Computed values

amorphous In-Ga-Zn oxide (In:Ga:Zn = 1:1:2), metal atom (of those within 4 Å) whose 1s level changes most at an O vacancy (charge +2)
functional: r²SCAN
remark: such values missed their lab check; a learned potential made the glass; some sites include a lasting rearrangement of the glass
⁶⁷Zn QCC magnitude (C_Q), avg. of 22 sites where the metal is Zn: 48.3 MHz
smallest absolute ⁶⁷Zn quadrupole coupling constant C_Q among 22 sites occupied by Zn: 15.4 MHz
max abs(C_Q) of ⁶⁷Zn over 22 sites where the atom is Zn: 61.5 MHz
1σ scatter of absolute ⁶⁷Zn C_Q values over 22 sites occupied by Zn: 10.7 MHz
average of abs(C_Q) for zinc-67 over the 18 sites where it is bound to 3 O: 52.3 MHz
average of abs(C_Q) for zinc-67 over the 3 sites where it is bound to 4 O: 34.9 MHz

InGaZnO4 (amorphous, quench rate = 3 K/ps), nearest metal to an H on metal at an O vacancy holding one H (charge +1)
functional: HSE06 on r²SCAN geometries
remark: such values missed their lab check; a learned potential made the glass; some sites include a lasting rearrangement of the glass
⁶⁷Zn QCC magnitude (C_Q), avg. of 9 sites where the metal is Zn: 23.0 MHz
smallest absolute ⁶⁷Zn quadrupole coupling constant C_Q among 9 sites occupied by Zn: 9.7 MHz
max abs(C_Q) of ⁶⁷Zn over 9 sites where the atom is Zn: 31.1 MHz
1σ scatter of absolute ⁶⁷Zn C_Q values over 9 sites occupied by Zn: 6.6 MHz
mean absolute ⁷¹Ga quadrupolar coupling constant C_Q over 10 sites where that atom is Ga: 16.9 MHz
min abs(C_Q) of ⁷¹Ga for 10 sites with Ga as that atom: 10.7 MHz

amorphous In-Ga-Zn oxide (In:Ga:Zn = 2:1:3), metal with a share of the trapped electrons at an O vacancy holding one H (charge -1; with two electrons trapped on metals)
functional: HSE06 on r²SCAN geometries
remark: such values missed their lab check; a learned potential made the glass; most sites may ionize in a larger cell; some sites aren't minima in HSE06; some sites include a lasting rearrangement of the glass; most sites are probably less stable than at charge +1
⁶⁷Zn QCC magnitude (C_Q), avg. of 10 sites where the metal is Zn: 22.7 MHz
smallest absolute ⁶⁷Zn quadrupole coupling constant C_Q among 10 sites occupied by Zn: 13.2 MHz
max abs(C_Q) of ⁶⁷Zn over 10 sites where the atom is Zn: 40.4 MHz
1σ scatter of absolute ⁶⁷Zn C_Q values over 10 sites occupied by Zn: 8.6 MHz

amorphous indium zinc oxide with an atomic In:Zn ratio of 5:1, nearest metal to an H on metal at an O vacancy holding one H (charge +1)
functional: HSE06 on r²SCAN geometries
remark: such values missed their lab check; a learned potential made the glass; some sites include a lasting rearrangement of the glass
⁶⁷Zn QCC magnitude (C_Q), avg. of 7 sites where the metal is Zn: 16.7 MHz
smallest absolute ⁶⁷Zn quadrupole coupling constant C_Q among 7 sites occupied by Zn: 12.9 MHz
max abs(C_Q) of ⁶⁷Zn over 7 sites where the atom is Zn: 21.0 MHz
1σ scatter of absolute ⁶⁷Zn C_Q values over 7 sites occupied by Zn: 3.7 MHz

amorphous oxide with a metal composition of In:Ga:Zn = 2:1:1, nearest metal to an H on metal at an O vacancy holding one H (charge -1; with two electrons trapped on metals)
functional: LAK on r²SCAN geometries
remark: such values missed their lab check; a learned potential made the glass; most sites may ionize in a larger cell; some sites include a lasting rearrangement of the glass; most sites are probably less stable than at charge +1
⁶⁷Zn QCC magnitude (C_Q), avg. of 13 sites where the metal is Zn: 21.4 MHz
smallest absolute ⁶⁷Zn quadrupole coupling constant C_Q among 13 sites occupied by Zn: 6.5 MHz
max abs(C_Q) of ⁶⁷Zn over 13 sites where the atom is Zn: 34.0 MHz
1σ scatter of absolute ⁶⁷Zn C_Q values over 13 sites occupied by Zn: 8.3 MHz
magnitude of the ⁶⁷Zn quadrupole coupling constant C_Q (e²qQ/h), mean of 9 sites bonded to 3 O and 1 H: 20.5 MHz
magnitude of the ⁶⁷Zn quadrupole coupling constant C_Q (e²qQ/h), mean of 4 sites bonded to 4 O and 1 H: 23.4 MHz